Simulation summary

Calculations on FeY (No. 166) with DFT (r2SCAN) yield an enthalpy of formation of 0.14 eV per atom. Calculations on Mo5Ge3 (I4/mcm) with DFT (r2SCAN) yield an enthalpy of formation of -0.10 eV per atom.